Within HSE06, trigonal Pt2Se6Zr (#164) is found to have a theoretical band gap of 0.5 eV.
Within r2SCAN+D4, tetragonal BrHgI (#105) is found to have a holes' least distance to the next band, among the states near their edge of 0.00 eV, a hole mass in the lightest direction of 1.08 mₑ, a hole mass in the heaviest direction of 2.21 mₑ, a holes' distance to the next band at their edge of 0.00 eV, a mean hole mass within the layers of 1.08 mₑ and a distance from the electrons' edge to the other spin's of 0.00 eV.
Within r2SCAN+rVV10, tetragonal Rh4Si2Y (#136) is found to have a theoretical band gap of 0.0 eV.
hexagonal GeYbZn (#186) was studied in r2SCAN, where its formation energy equals -0.7 eV/atom.
Within LDA against the same structure, tetragonal Al2BaSi2 (#139) (compare: structure) is found to have an energy in LDA above the lower structure in its try's report of -4 meV per atom.
tetragonal AsBaCu2Ge (#107) was studied in LDA, where its volume equals 19 Å³/atom.
Within r2SCAN, orthorhombic KLi2P (#59) is found to have a density of 1.61 g/cm³, an energy above competing phases of -15 meV/atom and a cohesive energy of 2.51 eV/atom.
Within r2SCAN, tetragonal CsHfIO6 (#91) is found to have an electronic permittivity of 3.73.
Ti2PTe2 (R-3m) was studied in r2SCAN, where its net magnetic moment equals 0.0 μB/atom.
Within r2SCAN with independent particles and HSE06's gap, where absorption reaches 1 per μm, monoclinic AgLaSe2 (#14) (gap: HSE06, wavelength: 589, thickness: 500) is found to have a photon energy at which absorption reaches 1 per μm of 1.89 eV.
In the lab, Ge3PdSr (I4mm) shows a superconducting temperature of 1.49 K (BaNiSn3 type, heat capacity). Within anisotropic Eliashberg theory in r2SCAN, tetragonal Ge3PdSr (#107) is found to have a superconducting temperature by anisotropic Eliashberg theory in r2SCAN of 1.3 K.
Within r2SCAN+rVV10, B-β CsI3Sn is found to have a density-of-states mass of the electrons of 0.33 mₑ, an electron mass in the lightest direction of 0.05 mₑ, an electron mass in the heaviest direction of 0.95 mₑ, an electrons' distance to the next band at their edge of 0.29 eV, a density-of-states mass of the holes of 0.07 mₑ and a hole mass in the lightest direction of 0.06 mₑ.
Within r2SCAN, tetragonal NiPdZn2 (#123) is found to have a formation energy of -0.4 eV/atom.
In experiments on Ba2InSbSe5 (orthorhombic), the density is 5.65 g/cm³ (153 K, calculated from X-ray cell). orthorhombic Ba2InSbSe5 (#36) was studied in r2SCAN+rVV10, where its density equals 5.59 g/cm³, its energy above competing phases equals -11 meV/atom and its cohesive energy equals 4.00 eV/atom.
Within r2SCAN, Na2AuTl (Fm-3m) is found to have a formation energy of -0.2 eV/atom.
orthorhombic F5Zn2 (#65) (wavelength: 633, thickness: 10) was studied in PBEsol, where its least plasma energy over polarisations equals 0.66 eV, its width of the clear window above the lowest plasmon equals 5.35 eV, its reflectance at 633 nm equals 50 %, its plasmonic quality −ε1/ε2 at 633 nm equals 2.21, its lightness L* equals 72 and its redness a* equals -2.
Within r2SCAN+rVV10, InSiTe3 (P-31m) is found to have a theoretical least direct gap of 0.94 eV.
Within PBEsol, tetragonal Rh2Si2Sr (#139) is found to have a phonon-limited resistivity at 300 K along the best direction of 10.54 μΩ cm, a ratio of the highest to the lowest resistivity by direction of 1.67, a phonon-limited resistivity at 77 K by Ziman's formula of 1.87 μΩ cm, a rise of the phonon-limited resistivity with temperature at 300 K of 0.38 % per K, a Drude lifetime of the electrons at 300 K of 18.9 fs and a plasma energy in PBEsol of 4.24 eV.
Within r2SCAN, hexagonal Be3IrSi2Ti3 (#189) is found to have a largest atomic moment of 0.15 μB, a magnetisation of 0.05 T, a size of the spin polarisation at Fermi level of 13 % and a lead of parallel spins over the best other order of 4.5 meV per magnetic atom.
monoclinic Ge2(OH)Br·H2O (#8) was studied in r2SCAN+rVV10, where its net magnetic moment equals 0.0 μB/atom.
Li3Al2 (R-3m) was studied in r2SCAN+rVV10, from the Fermi surface, where its mean plasma frequency equals 5.35 eV.
orthorhombic F4MgNi (#65) was studied in r2SCAN, where its largest atomic moment equals 1.73 μB, its magnetisation equals 0.00 T and its lead of parallel spins over the best other order equals -1 meV per magnetic atom.
As measured, NbSbO4 (stibiocolumbite, Pna21) has a density of 5.68 g/cm³. NbSbO4 (Cc) was studied in r2SCAN, where its density equals 5.62 g/cm³, its energy above competing phases equals 5 meV/atom and its cohesive energy equals 5.69 eV/atom.
Within r2SCAN+rVV10, orthorhombic AsClSi (#31) (remark: without LO-TO splitting) is found to have a highest zone-center phonon frequency of 527 cm-1.